Calculations on Hf4Ta2Al3C3 in C2/c with HISS yield an electronic DOS in a window of about ±0.4 eV centered on the Fermi energy of 0.253 states/eV per atom.

Calculations on Bi substituting for Sn in U2Ru2Sn in P4/mbm (1 in 6) with r2SCAN yield a substitutional energy of 0.60 eV.